{"compound": "aqueous [Hf(C5H7NO4)(OH)2(H2O)2]", "system": "distorted pentagonal bipyramidal, singlet, ligand bound by 1 amine N and 2 carboxyl O; ligand, in any protonation state: L-glutamate", "method": "ωB97M-V/SMD//B3LYP-D4 with no outer waters", "HOMO energy [eV]": -10.196, "LUMO energy (may be a diffuse state) [eV]": 0.674, "continuum solvation energy [kJ/mol]": -200.6, "dipole moment [D]": 14.18}
{"compound": "Cd(C₃H₂O₄)₂(H₂O)₃²⁻ ion in water solution", "system": "octahedral, singlet, ligand bound by 3 carboxyl O; ligand, in any protonation state: malonate", "method": "ωB97M-V/SMD//B3LYP-D4 with no outer waters", "HOMO energy [eV]": -9.507, "LUMO energy (may be a diffuse state) [eV]": 0.713, "continuum solvation energy [kJ/mol]": -796.9, "dipole moment (about the center of mass) [D]": 17.35}
{"compound": "[TiO(C₃H₃O₄)(H₂O)₃]⁺(aq)", "system": "distorted octahedral, singlet, ligand bound by 2 carboxyl O, protonated at carboxyl O; ligand, in any protonation state: malonate", "method": "ωB97M-V/SMD//B3LYP-D4 with no outer waters", "HOMO energy [eV]": -10.698, "LUMO energy (may be a diffuse state) [eV]": 0.059, "continuum solvation energy [kJ/mol]": -427.6, "dipole moment (about the center of mass) [D]": 19.37}
{"compound": "Hf(C₇H₄O₃)(OH)₄²⁻ ion in water solution", "system": "octahedral, singlet, ligand bound by 1 carboxyl O and 1 phenolic O; ligand, in any protonation state: salicylate", "method": "ωB97M-V/SMD//B3LYP-D4 with no outer waters", "HOMO energy [eV]": -8.030, "LUMO energy (may be a diffuse state) [eV]": 0.866, "continuum solvation energy [kJ/mol]": -792.8, "dipole moment (about the center of mass) [D]": 9.73}
{"compound": "[Cd(SO₄)(OH)(H₂O)₃]⁻ anion in water", "system": "distorted trigonal bipyramidal, singlet, ligand bound by 1 sulfuryl O; ligand, in any protonation state: sulfate", "method": "ωB97M-V/SMD//B3LYP-D4 with no outer waters", "HOMO energy [eV]": -9.776, "LUMO energy (may be a diffuse state) [eV]": 0.494, "continuum solvation energy [kJ/mol]": -433.6, "dipole moment (about the center of mass) [D]": 23.30}
{"compound": "[Cu(C₅H₈NO₂)(H₂O)₄]⁺(aq)", "system": "octahedral, doublet, ligand bound by 1 amine N and 1 carboxyl O; ligand, in any protonation state: L-prolinate", "method": "ωB97M-V/SMD//B3LYP-D4 with no outer waters", "HOMO energy [eV]": -9.736, "LUMO energy (may be a diffuse state) [eV]": -0.409, "continuum solvation energy [kJ/mol]": -370.0, "dipole moment (about the center of mass) [D]": 14.59}